trigonal Mg$_3$Cd$_3$S$_5$Se [P3m1]; PBEsol; mean atomic volume: 24.2 Å^3/atom